First-principles data

- Rb2 Sc1 Te4 Y1 (No. 10), v_Te, 2n position, fractional coordinates 0.28, 0.5, 0.31: r²SCAN+rVV10 with HSE06 band edges (remark: further charges may be stable) number of unpaired electrons (q = +2) 0.00, number of unpaired electrons (q = +1) 1
- rhombohedral SbI3 (R-3), Te on I's site: r²SCAN+rVV10 with HSE06 band edges (remark: further charges may be stable) number of unpaired electrons (q = +3) 0.00, number of unpaired electrons (q = 0) 1, number of unpaired electrons (q = -1) 0.00
- Cu2 Hg1 S2 Se2 Si1 (No. 42), Eu_Hg: r²SCAN with HSE06 band edges (remark: further charges may be stable) number of unpaired electrons (q = 0) 7
- Bi2 O6 Se1 (No. 68), v_Bi: r²SCAN with HSE06 band edges (remark: further charges may be stable) number of unpaired electrons (q = +2) 1, number of unpaired electrons (q = +1) 2, number of unpaired electrons (q = -3) 0.00
- Br1 N1 Th1 (No. 129), v_Br: r²SCAN+rVV10 with HSE06 band edges (remark: further charges may be stable) number of unpaired electrons (q = +1) 0.00, number of unpaired electrons (q = 0) 1, number of unpaired electrons (q = -1) 0.00
- Cr1 O3 (No. 40), v_Cr: r²SCAN+rVV10 with HSE06 band edges number of unpaired electrons (q = +1) 1, number of unpaired electrons (q = 0) 0.00, number of unpaired electrons (q = -1) 1, number of unpaired electrons (q = -2) 2
- B6 Ca2 O11 (No. 14), C_O, Wyckoff 4e, x = 0.11, y = 0.64, z = 0.03: r²SCAN with HSE06 band edges (remark: further charges may be stable) number of unpaired electrons (q = +4) 0.00, number of unpaired electrons (q = +2) 0.00, number of unpaired electrons (q = +1) 1, number of unpaired electrons (q = 0) 2, number of unpaired electrons (q = -1) 1, number of unpaired electrons (q = -2) 0.00
- ThOSe (P4/nmm), Nb on Th's site: r²SCAN with HSE06 band edges number of unpaired electrons (q = +1) 0.00, number of unpaired electrons (q = 0) 1, number of unpaired electrons (q = -1) 2
- Al2 O5 Si1 (No. 58), B_Si: r²SCAN with HSE06 band edges number of unpaired electrons (q = +1) 0.00, number of unpaired electrons (q = 0) 1, number of unpaired electrons (q = -1) 0.00
- olivine-type Mg2SiSe4, v_Se, 8d site (0.17, 0.52, 0.25): r²SCAN with HSE06 band edges (remark: further charges may be stable) number of unpaired electrons (q = +2) 0.00, number of unpaired electrons (q = +1) 1, number of unpaired electrons (q = 0) 0.00
- orthorhombic Sc2Mo3O12, Mo_Sc: r²SCAN with HSE06 band edges (remark: further charges may be stable) number of unpaired electrons (q = +3) 0.00, number of unpaired electrons (q = +2) 1, number of unpaired electrons (q = +1) 2, number of unpaired electrons (q = 0) 3
- O9 S2 Zn3 (No. 11), Li_Zn, Wyckoff 2e, x = 0.37, y = 0.25, z = 0.26: r²SCAN with HSE06 band edges (remark: further charges may be stable) number of unpaired electrons (q = 0) 1, number of unpaired electrons (q = -1) 0.00